crystal	space group	functional	density of states N(E) averaged over approximately EF ± 0.4 eV [states/eV per atom]
Pd5Pb7	I4mm	HSE06	0.381